We ran HSE on an adatom of Ge on free-standing monolayer 2H-MoS2 (remark: the carrier is lower when delocalised; such values missed their lab check) and found that its transition level above valence band (0/-1) is 2.69 eV, its transition level below conduction band (0/-1) is -0.47 eV and its transition level relative to the vacuum level (0/-1) is -3.68 eV.
When a 4-atom Mo cluster on bare Si0.5Ge0.5(100), with buckled dimers (p(2×2)) is calculated with r2SCAN+rVV10 (remark: this method missed its lab check; reactions weren't searched for, so a lower one may exist), the energy of a form that breaks surface bonds, relative to the lowest intact form is -0.63 eV.
We ran rev-vdW-DF2 on interstitial W inside the layer in free-standing monolayer WSSe (Janus 2H) (remark: the same atoms are lower as another defect; not checked against measurements) and found that its binding energy of the free neutral atom to the sheet (positive if bound) is 3.06 eV.
We ran r²SCAN on the complex formed by substitutional C and an interstitial Ni atom in Si (charge 0, Cs symmetry, local vibrational mode: the 2nd highest of 3 found about its light atoms) (remark: further local modes may be missing) and found that its harmonic wavenumber is 608 cm-1, its harmonic wavenumber (64-site cell, one k-point) is 579 cm-1, its harmonic wavenumber (¹³C in place of ¹²C at the defect's C) is 588 cm-1 and its harmonic wavenumber (³⁰Si in place of ²⁸Si at a Si 2.00 Å from the defect's C) is 606 cm-1.
We ran r2SCAN + defect scattering theory on off-center N on the Ir site in Ir (space group Fm3̄m, #225) (remark: may not be converged with the cell's size) and found that its residual resistivity in the dilute limit is 4.84 μΩ cm per at.%.
When the reaction Zn* + F* + C2H6(g) → Zn(C2H5)* + HF(g) at a top Zn atom (originally bonded to 4 F and 1 O) on fluorinated wz-ZnO(101̄0), 11.9 F nm⁻² (1.34 nm² cell) is calculated with rev-vdW-DF2//r2SCAN+rVV10 (remark: not checked against measurements; the surface is metastable, as it has a lower form), the reaction energy of the ligand's uptake is 1.46 eV.
When Pt-site Ti at the (111) ISF in Pt (space group Fm3̄m, #225) is calculated with RPBE on r2SCAN geometries (remark: not checked against measurements), the segregation energy (on the site nearest the fault plane, negative if bound) is -0.021 eV and the segregation energy (on the lowest site near the fault, negative if bound) is -0.056 eV.
We ran ωB97M-V without VV10//ωB97X-D3(BJ) on gaseous BH3(NMe3) (name: trihydrido(trimethylamine)boron) (remark: not checked against measurements) and found that its mean static electronic polarizability is 9.87 Å³.
When an N atom (bonded to 2 C and Si, and to Si of the surface; one of 2 alike) of intact adsorbed SiH2(NEt2)2 on bare CoSi2(111), ending in a Si-Co-Si trilayer (coverage 0.91 per nm²) is calculated with r2SCAN on r2SCAN+rVV10 geometries (remark: partly dissociated, with a bond stretched by over 18%; at best metastable, as a reacted form is lower), the Bader charge of N (ground state) is -1.57 e, the Bader charge of N (with the core hole, counting its charge) is -1.36 e and the adsorbate's gain of Bader electrons with the core hole (which overstates the charge transfer) is 0.51.
We ran rev-vdW-DF2//r2SCAN+rVV10 on 4H-SiC(0001), with one H on each top Si atom, after adsorbing 2.0 HF per nm² (0.98 nm² cell) (remark: a rebuilt layer, which a real surface needn't reach; on the hexagonally stacked one of this polytype's two terraces; r2SCAN+rVV10 missed its lab check on level shifts) and found that its shift of the vacuum level from the unmodified surface (against the potential deep in the slab) is 0.21 eV.
We ran transition-state theory on rev-vdW-DF2//r2SCAN+rVV10 on the reaction [C6H13S]* + Ru(EtCp)2 → EtCp* + [C6H13S]Ru(EtCp) (Ru(EtCp)2 = bis(ethylcyclopentadienyl)ruthenium) at a full inhibitor layer of hexanethiol (bound by HexSH → C6H13S* + ½ H2; 5.7 per nm²) on bare Ru(0001) surface (1.57 nm² cell, gas at 10 Pa) (remark: not checked against measurements; an inhibitor lifts off the surface, over an unknown barrier; from a constrained structure, not a true saddle; the final products' energy is unknown; with estimated vibrations) and found that its log10 of the net rate per site in s⁻¹, ignoring competing reactions (150 °C) is -80.8, its log10 of the net rate per site in s⁻¹, ignoring competing reactions (250 °C) is -65.7 and its log10 of the net rate per site in s⁻¹, ignoring competing reactions (350 °C) is -55.4.
When the reaction CH3CH2CH2* → CH3CHCH2* + H* on Al-terminated RuAl(100) is calculated with harmonic transition-state theory on RPBE//rev-vdW-DF2, the log10 of the forward rate constant in s⁻¹ (200 °C) is 1.7, the log10 of the forward rate constant in s⁻¹ (300 °C) is 3.7, the log10 of the forward rate constant in s⁻¹ (400 °C) is 5.1 and the log10 of the backward rate constant in s⁻¹ (300 °C, per site at unit coverages) is 8.1.
When LuAu3Al7 (space group R-3c) (r2SCAN structure) is calculated with HSE, the ballistic conductance per area (across the (0001) plane) is 0.181 ×10¹⁵ S/m², the ballistic conductance per area (across the (10-10) plane) is 0.309 ×10¹⁵ S/m², the ballistic conductance per area (across the (11-20) plane) is 0.301 ×10¹⁵ S/m² and the ballistic conductance per area (across the (10-11) plane) is 0.294 ×10¹⁵ S/m².
When an H atom (neighbours In at 1.80 Å (which has 4 O), In at 2.35 Å (4 O); nearest O at 2.66 and 2.70 Å) at an O vacancy holding one H (charge 0; as H on metal; the missing O was bonded to 3 In and 1 Ga; nearest metals In at 2.1 Å, In at 2.4 Å, Ga at 2.6 Å, In at 3.0 Å and In at 3.0 Å) in amorphous indium gallium zinc oxide with an atomic ratio of In:Ga:Zn = 4:1:1 is calculated with r²SCAN (remark: not checked against measurements; a learned potential made the glass; this form is never the stable one in HSE06), the isotropic ¹H hyperfine coupling is 52.3 MHz, the principal ¹H hyperfine value (smallest in size) is 49.5 MHz, the principal ¹H hyperfine value (middle in size) is 50.4 MHz and the principal ¹H hyperfine value (largest in size) is 57.0 MHz.
We ran r2SCAN+rVV10 on a 4-atom Cu cluster on bare NiAl(110) (lowest flat-lying form) and found that its shortest Cu-Cu distance within the cluster is 2.41 Å, its shortest distance to a surface Ni atom is 2.33 Å, its net Bader charge on the cluster is -1.22 e, its net Hirshfeld spin moment on the cluster is 0.0 μB and its adhesion energy against the free cluster frozen in this shape (positive if bound) is 8.74 eV.
We ran B2GP-PLYP-D3(BJ)//ωB97X-D3(BJ) on the gas-phase dissociative electron attachment e⁻ + Se(OMe)2 → Se(OMe)⁻ + OCH3 (remark: not checked against measurements) and found that its thermochemical threshold energy at 0 K is 0.63 eV.
We ran r²SCAN on an interstitial O2 molecule in amorphous In-Zn oxide (In:Zn = 1:1) (at a site beside a void where it rests at charge 0 as a triplet O2 molecule, with O bonded to In at 2.60 Å, and O bonded to Zn at 2.29 Å, Zn at 2.40 Å) (remark: a learned potential made the glass; not checked against measurements, and a related check on crystals missed; one site in one model; includes a lasting rearrangement of the glass) and found that its transition level below conduction band (0/-1) is 0.40 eV.
When intact adsorbed MeOH on pristine Mo(110) (coverage 0.89 per nm²) is calculated with r2SCAN on r2SCAN+rVV10 geometries (remark: at best metastable, as a reacted form is lower), the work function with the adsorbate is 3.91 eV.
We ran r2SCAN ΔSCF on HSE06 geometries on an O atom (bonded to 2 Si at 1.62 to 1.64 Å with an angle of 151°; 0.5 Å into the amorphous SiO2 from the interface) in a stack of SiO2 on Si0.75Ge0.25(110) strained to Si (remark: atoms' shifts narrowly missed their lab check; one small model of the interface) and found that its core-level O 1s binding-energy shift (relative to the mean line inside the amorphous SiO2) is -0.98 eV.
We ran B3LYP-D4/C-PCM on the third intermediate in the aqueous cleavage of the Si-Si bond of SiHF2-SiH3 (a cluster model of silicon) by F⁻ (3 further explicit waters, etchant at 1 mol/L, associative path; at this point: with the bond broken and a new group on the center) and found that its Si-Si distance (bond to the leaving group) is 6.101 Å, its Si-O distance (new bond) is 1.723 Å and its angle between the new bond and the bond to the leaving group is 3 degrees.
When gaseous SnMeEt (name: ethyl(methyl)tin) is calculated with binary-encounter-Bethe (BEB) theory on Hartree-Fock orbitals with an ωB97M-V threshold (remark: not checked against measurements), the electron-impact ionization rate coefficient (Maxwellian electrons, kT = 2 eV) is 9.1e-16 m³/s, the electron-impact ionization rate coefficient (Maxwellian electrons, kT = 3 eV) is 5.2e-15 m³/s, the electron-impact ionization rate coefficient (Maxwellian electrons, kT = 5 eV) is 2.6e-14 m³/s and the electron-impact ionization rate coefficient (Maxwellian electrons, kT = 10 eV) is 1.1e-13 m³/s.
When an O atom (bonded to 3 In; 2.87 Å from the defect) at an O vacancy holding two H (charge +2; as one H on metal and a hydroxyl; the missing O was bonded to 4 In and 1 Zn; nearest metals Zn at 2.0 Å, In at 2.3 Å, In at 2.6 Å, In at 2.7 Å and In at 2.8 Å) in non-crystalline In-Zn oxide of metal composition In:Zn = 5:1 is calculated with r²SCAN (remark: not checked against measurements; a learned potential made the glass; without the cell's charged background, about 0.2 eV higher per unit of positive charge; with the core hole its sign may differ), the initial-state O 1s binding-energy shift (relative to its element's mean in the defect-free film) is -0.35 eV and the initial-state O 1s binding-energy shift (relative to the same atom without the defect) is 0.09 eV.
When decomposition of adsorbed Ni(CH₂CHCH₂)₂ to adsorbed Ni(CH₂CHCH₂) and adsorbed CH₂CHCH₂ on Ni/Si-terminated NiSi(111) is calculated with RPBE//rev-vdW-DF2, the activation barrier from the adsorbed reactant is 0.82 eV and the energy of the transition state relative to the gas-phase reactant is -0.97 eV.
When the gas-phase ligand-exchange reaction AlF₃ + Al(C₂H₅)₃ → Al(C₂H₅)F₂ + Al(C₂H₅)₂F is calculated with CCSD(T)//ωB97X-D3(BJ) (remark: not checked against measurements), the reaction enthalpy at 298 K is -31.3 kJ/mol.